Computed values

## α-cristobalite SiO2(101) with 4.9 single silanols per nm², reaction O-WF3(OH)2* + H2O → O-WF2(OH)3* + HF (co-reactant's ligand exchange; following O-H* + WF6 → O-WF5* + HF and then O-WF5* + H2O → O-WF4(OH)* + HF and then O-WF4(OH)* + H2O → O-WF3(OH)2* + HF; the grafted W is bonded to one O of the surface), 1.63 nm² cell
HSE06-D3(BJ)//r²SCAN+rVV10 with a ωB97M-V cluster correction results
remark: r2SCAN+rVV10 missed its lab check on barriers; a higher saddle may lie on the way
activation energy E_a measured from the adsorbed state: 1.20 eV
transition state energy E_TS referenced to the non-interacting reactants: 0.38 eV
E(TS) − E(adsorbed products): 0.48 eV
effective barrier with desorption included (largest climb from any state to a later one along the reaction path): 1.22 eV